Calculated properties

## Ag2Bi2Al2S3Cl8 (P-62c), (0001) surface, ending in Cl over Al, from the bulk band edges
HSE06 results
CBM depth below vacuum: 4.58 eV

## InNi<sub>2</sub>La (Pmma, No. 51), V<sub>La</sub>[0], La-rich
r²SCAN results
E<sub>f</sub> (unrelaxed): 3.55 eV
change in total magnetization: 0.0 μ_B

## Rh<sub>6</sub>CrMg<sub>5</sub> (Immm, No. 71), (101) slab, terminated by half a plane of Rh, with 2 Mg, 2 Rh and MgCr beneath
r²SCAN results
specific surface energy: 1.87 J/m^2

## ZrGe<sub>2</sub> (Cmcm, No. 63), (010) slab, Ge-terminated, with Zr beneath
r²SCAN results
outward displacement of the outermost Ge atoms relative to the slab centre: -0.14 angstrom

## α-MnMoO4-type VCrO<sub>4</sub> (C2/m, No. 12), Vac<sub>Cr</sub>[0], 4g site at (0, 0.18, 0), under Cr-rich conditions
r²SCAN+U results
formation energy: 8.37 eV

## ordered Cd<sub>0.5</sub>Zn<sub>0.5</sub>Te (P-4m2, No. 115), V<sub>Te</sub>
HSE06 results
charge-state transition level (+2/0) referenced to the VBM: 0.75 eV
charge-state transition level (+2/0) under the CBM: 1.07 eV
charge-state transition level (0/−2) referenced to the VBM: 1.75 eV
charge-state transition level (0/−2) under the CBM: 0.07 eV

## C40 TaSi<sub>2</sub> (P6<sub>2</sub>22, No. 180), dilute solid solution of molybdenum
r²SCAN results
remark: it replaces Ta; with a chemical potential of -1.38 eV for the replaced atom
ΔH<sub>sol</sub> (elemental solute reference): -1.15 eV

## RuZrBa<sub>2</sub>O<sub>6</sub> (Fm-3m, No. 225), dilute solid solution of cobalt
r²SCAN results
remark: it replaces Zr; with a chemical potential of -9.59 eV for the replaced atom
ΔH<sub>sol</sub> (elemental solute reference): -2.63 eV

## ordered GaSb<sub>0.25</sub>As<sub>0.75</sub> (P-43m, No. 215), V<sub>As</sub>, at the allowed chemical potentials that minimize its formation energy
r²SCAN+rVV10 with HSE06 band edges results
formation energy ΔE<sub>f</sub> with the Fermi level at the center of the bandgap: 1.93 eV

## CsOH (Pnma, No. 62), V<sub>Cs</sub>, at the allowed chemical potentials that minimize its formation energy
r²SCAN with HSE06 band edges results
remark: further charges may be stable
formation energy ΔE<sub>f</sub> with the Fermi level at the center of the bandgap: 0.34 eV

## KTi5Se8 (C2/m), (40-1) surface, ending in half a plane of Se over Se and Se
r²SCAN results
electron work function: 4.50 eV

## Ba3Lu4O9 (R3), neutral O vacancy, site 9b at 0.11 0.76 0.47, O-rich
r²SCAN results
formation energy: 6.61 eV